First-principles data

With DFT (r2SCAN), we obtain for interstitial Sb (Sb_i) diffusion in theta-Al2O3 [#12] (path: the lowest for long-range travel along one line, charge -1) (remark: not checked against measurements) an activation energy for migration under hydrostatic strain, volume change -1.5% of 0.386 eV, an activation energy for migration under hydrostatic strain, volume change +1.5% of 0.258 eV, a diffusion barrier at -2% equibiaxial strain in the (001) plane of 0.367 eV, a diffusion barrier at +2% equibiaxial strain in the (001) plane of 0.334 eV, a migration energy at -1% strain under uniaxial stress along [100] of 0.322 eV and a migration energy at +1% strain under uniaxial stress along [100] of 0.317 eV.
With DFT (r2SCAN), we obtain for the S–vacancy pair moving on the O sublattice in cubic Y2O3 [#206] (path: the lowest for long-range travel, charge +2) (remark: a rival form or path lies close; not checked against measurements) an activation energy for migration under hydrostatic strain, volume change -1.5% of 2.892 eV, an activation energy for migration under hydrostatic strain, volume change +1.5% of 2.795 eV, a migration energy at -2% biaxial strain in the (001) plane for the most favorable orientation of 3.013 eV, a migration energy at +2% biaxial strain in the (001) plane for the most favorable orientation of 2.720 eV, a migration energy at -1% strain under uniaxial stress along [110], most favorable orientation of 2.851 eV and a migration energy at +1% strain under uniaxial stress along [110], most favorable orientation of 2.762 eV.
Calculations on Hf migration by the vacancy mechanism in zinc-blende InP [F-43m] (path: the lowest for long-range travel, on In's site, paired with a vacancy of In, charge -2) with DFT (r2SCAN) (remark: this method missed its lab check) yield an activation energy for migration under hydrostatic strain, volume change -1.5% of 1.613 eV, an activation energy for migration under hydrostatic strain, volume change +1.5% of 1.594 eV, a migration energy at -2% biaxial strain in the (001) plane for the most favorable orientation of 1.480 eV, a migration energy at +2% biaxial strain in the (001) plane for the most favorable orientation of 1.457 eV, a migration energy at -1% strain under uniaxial stress along [110], most favorable orientation of 1.554 eV and a migration energy at +1% strain under uniaxial stress along [110], most favorable orientation of 1.573 eV.
Calculations on La migration by the interstitial mechanism in zinc-blende ZnS [F-43m] (path: the lowest for long-range travel, charge +3) with DFT (r2SCAN) (remark: it may have changed its form; not checked against measurements) yield an activation energy for migration under hydrostatic strain, volume change -1.5% of 0.918 eV, a migration energy at +2% biaxial strain in the (001) plane for the most favorable orientation of 0.838 eV and a migration energy at +1% strain under uniaxial stress along [110], most favorable orientation of 0.873 eV.
Calculations on interstitial Ar (Ar_i) diffusion in cubic Sc2O3 [#206] (path: the lowest for long-range travel, charge 0) with DFT (r2SCAN) (remark: not checked against measurements) yield an activation energy for migration under hydrostatic strain, volume change -1.5% of 2.759 eV, an activation energy for migration under hydrostatic strain, volume change +1.5% of 2.713 eV, a migration energy at -2% biaxial strain in the (001) plane for the most favorable orientation of 2.516 eV, a migration energy at +2% biaxial strain in the (001) plane for the most favorable orientation of 2.457 eV, a migration energy at -1% strain under uniaxial stress along [110], most favorable orientation of 2.711 eV and a migration energy at +1% strain under uniaxial stress along [110], most favorable orientation of 2.729 eV.